* amorphous SiO2 surface with OH at an areal density of 4.1 nm⁻², C atom (in C7H9O2Si; bonded to 3 H and O) of the adsorbed product of the step O-SiPh(OMe)2* + H2O → O-SiPh(OH)(OMe)* + MeOH (earlier: SiPh(OMe)3 binds at O-H and loses OMe as MeOH), 0.69 nm⁻² coverage: r2SCAN ΔSCF on r2SCAN+rVV10 geometries (remark: its lab check passed, but had no case like this; one small patch, and a learned potential made the glass; the surface is metastable, as it has a lower form; the product may have lower forms) core-level C 1s binding energy (from the vacuum level of the adsorbate-free surface, calibrated to one measured line) 292.46 eV
* bare (111)-oriented copper surface, C atom (in C2H6Si; bonded to 3 H and Si; one of 2 alike) of the adsorbed product of the step SiMe3* → SiMe2* + Me* (earlier: SiMe3(NMe2) dissociates at its bond to NMe2), 1.14 nm⁻² coverage: PBEsol ΔSCF on r2SCAN+rVV10 geometries (remark: its lab check passed, but had no case like this; the product may have lower forms) core-level C 1s binding energy (from the Fermi level, calibrated to one measured line) 283.95 eV
* gaseous thiophene, C atom (bonded to H and 2 C; one of 2 alike), molecule in isolation: r2SCAN ΔSCF on r2SCAN+rVV10 geometries core-level C 1s binding energy (from the vacuum level, calibrated to one measured line) 290.44 eV, core-level C 1s binding-energy shift (relative to C bonded to 4 H in gaseous CH4) -0.40 eV, initial-state part of the C 1s shift (relative to C bonded to 4 H in gaseous CH4) 0.81 eV, final-state (screening) part of the C 1s shift (relative to C bonded to 4 H in gaseous CH4) -1.21 eV
* gaseous pyrrole, C atom (bonded to H and 2 C; one of 2 alike), isolated molecule: HSE06 ΔSCF on r2SCAN+rVV10 geometries core-level C 1s binding energy (from the vacuum level, calibrated to one measured line) 289.93 eV, core-level C 1s binding-energy shift (relative to C bonded to 4 H in gaseous CH4) -0.91 eV